Formula  Symmetry  System  expt.  Theory  Remark  Result
LuScIn₄S₈  C2/m  -  -  r²SCAN  -  mean density of states in a window of roughly ±0.4 eV centred on EF 0.380 states/eV per atom
BaRaPb2F8  P4/mmm  -  -  PBEsol  -  bulk elastic modulus 67 GPa
Zn₂SnSe₂S₂  C2  -  -  r2SCAN+D3(BJ)  -  formation energy per atom -0.71 eV per atom
RhAl₃S₆  R3̄  uniaxial [0001] strain of -0.8%  -  PBEsol  -  calculated minimum direct band gap 1.023 eV
CsCaScF₆  P6̄  -  -  PBEsol  -  bulk elastic modulus 76 GPa
wurtzite BeSe  P6₃mc  ε_biax = -1.5% in the (112̄0) plane  unstrained BeSe (zincblende, F-43m): smallest direct gap 5.5 eV (direct gap at zone centre)  r²SCAN  -  calculated minimum direct band gap 4.473 eV
Pd₅In  R32  same cell size and shape as Ag₅In  -  r²SCAN  -  average nearest-neighbor distance 2.915 angstrom; avg. NN distance at the Pd site (12 neighbors) 2.938 angstrom
Mg₂Ga₃AlO₈  R3m  -  -  PBEsol  -  Debye temperature ΘD from the average sound velocity 643.4 K
Ti₂Al  Immm  -  -  rSCAN  -  mean density of states in a window of roughly ±0.2 eV centred on EF 0.676 states/eV per atom; mean Fermi velocity ⟨vF⟩ 2.622 10⁵ m/s
WRe2S5Te  P3m1  on the lattice of WTa2S5Te  -  r2SCAN+D3(BJ)  -  mean density of states in a window of roughly ±0.2 eV centred on EF 0.548 states/eV per atom
SrLuAgSe₃  Cmcm  -  -  MACE-MPA-0 (machine-learned potential)  -  volume per atom 25.2 Å³/atom
MnFe3  Pm-3m  -  -  r²SCAN  doubtful  formation energy per atom 0.67 eV per atom